DFT results

DFT (PBEsol) run on Cu₄TeSe₅ in I4/m finished: heat of formation = -0.02 eV/atom